intermetallic BaZnIn (P-6m2); r2SCAN; ω_p 3.41 eV; v_F,rms 5.77 ×10⁵ m/s; product of resistivity and mean free path 26.4 ×10⁻¹⁶ Ω m²; minimum unscreened plasma frequency 2.56 eV; Drude plasma energy (maximum over directions) 4.66 eV; product of resistivity and electron mean free path along the most favourable axis 13.3 ×10⁻¹⁶ Ω m²
NdPt (Pnma); r2SCAN; ω_p 3.73 eV; v_F,rms 4.87 ×10⁵ m/s; product of resistivity and mean free path 18.0 ×10⁻¹⁶ Ω m²; minimum unscreened plasma frequency 3.00 eV; Drude plasma energy (maximum over directions) 4.13 eV; product of resistivity and electron mean free path along the most favourable axis 14.2 ×10⁻¹⁶ Ω m²
intermetallic Ta₂NbRu₃ (Pmma); r2SCAN; ω_p 4.30 eV; v_F,rms 4.75 ×10⁵ m/s; product of resistivity and mean free path 13.1 ×10⁻¹⁶ Ω m²; minimum unscreened plasma frequency 2.60 eV; Drude plasma energy (maximum over directions) 5.05 eV; product of resistivity and electron mean free path along the most favourable axis 9.82 ×10⁻¹⁶ Ω m²
Pd4Zn3Al2 (C2/m); r2SCAN; ω_p 6.65 eV; v_F,rms 9.46 ×10⁵ m/s; product of resistivity and mean free path 11.6 ×10⁻¹⁶ Ω m²; minimum unscreened plasma frequency 5.40 eV; Drude plasma energy (maximum over directions) 7.99 eV; product of resistivity and electron mean free path along the most favourable axis 8.18 ×10⁻¹⁶ Ω m²
Ti4VSi3 (I4/mcm); r2SCAN; ω_p 2.53 eV; v_F,rms 2.33 ×10⁵ m/s; product of resistivity and mean free path 19.2 ×10⁻¹⁶ Ω m²; minimum unscreened plasma frequency 1.96 eV; Drude plasma energy (maximum over directions) 3.39 eV; product of resistivity and electron mean free path along the most favourable axis 11.5 ×10⁻¹⁶ Ω m²
intermetallic Sc₂NiRh (Fm-3m); r2SCAN; ω_p 5.86 eV; v_F,rms 5.88 ×10⁵ m/s; product of resistivity and mean free path 8.83 ×10⁻¹⁶ Ω m²
strontium copper arsenide Sr₂Cu₃As₄ (P-4m2); r2SCAN; ω_p 2.87 eV; v_F,rms 6.01 ×10⁵ m/s; product of resistivity and mean free path 37.0 ×10⁻¹⁶ Ω m²; minimum unscreened plasma frequency 2.26 eV; Drude plasma energy (maximum over directions) 3.12 eV; product of resistivity and electron mean free path along the most favourable axis 31.5 ×10⁻¹⁶ Ω m²
PdNi₃TiHf₂As₄ (Pm); r2SCAN; ω_p 0.97 eV; v_F,rms 2.06 ×10⁵ m/s; product of resistivity and mean free path 121 ×10⁻¹⁶ Ω m²; minimum unscreened plasma frequency 0.76 eV; Drude plasma energy (maximum over directions) 1.11 eV; product of resistivity and electron mean free path along the most favourable axis 95.2 ×10⁻¹⁶ Ω m²
strontium palladium indium germanide Sr₂Pd₆InGe (C2/m); r2SCAN; ω_p 3.31 eV; v_F,rms 5.36 ×10⁵ m/s; product of resistivity and mean free path 25.7 ×10⁻¹⁶ Ω m²; minimum unscreened plasma frequency 2.79 eV; Drude plasma energy (maximum over directions) 3.73 eV; product of resistivity and electron mean free path along the most favourable axis 20.7 ×10⁻¹⁶ Ω m²
PtB (P-3m1); r2SCAN; ω_p 3.32 eV; v_F,rms 7.40 ×10⁵ m/s; product of resistivity and mean free path 35.0 ×10⁻¹⁶ Ω m²; minimum unscreened plasma frequency 2.03 eV; Drude plasma energy (maximum over directions) 3.80 eV; product of resistivity and electron mean free path along the most favourable axis 26.6 ×10⁻¹⁶ Ω m²
Ca3Pd8Sb (R3m); r2SCAN; ω_p 2.86 eV; v_F,rms 3.20 ×10⁵ m/s; product of resistivity and mean free path 20.4 ×10⁻¹⁶ Ω m²; minimum unscreened plasma frequency 2.43 eV; Drude plasma energy (maximum over directions) 3.05 eV; product of resistivity and electron mean free path along the most favourable axis 17.8 ×10⁻¹⁶ Ω m²
palladium copper antimonide Pd₁₂Cu₆Sb (R-3); r2SCAN; ω_p 3.67 eV; v_F,rms 3.47 ×10⁵ m/s; product of resistivity and mean free path 14.7 ×10⁻¹⁶ Ω m²; minimum unscreened plasma frequency 3.48 eV; Drude plasma energy (maximum over directions) 4.04 eV; product of resistivity and electron mean free path along the most favourable axis 12.3 ×10⁻¹⁶ Ω m²